ScPdAuAg in I-4m2, (100) surface, 8.0 Å film by DFT (LDA) => work function 4.2 eV
hexagonal AlPdMg₂(0001) in #194, 8.6 Å thick film by vdW-DF-C09 => work function 2.5 eV
monoclinic AlPt₆Y₂(001) in #12, 12.0 Å thick film by DFT-PBEsol => work function 4.8 eV
tetragonal ZnCoIr₂(100) in #119, 3.7 Å thick film by DFT-HSE06 (remark: doubtful) => work function 3.8 eV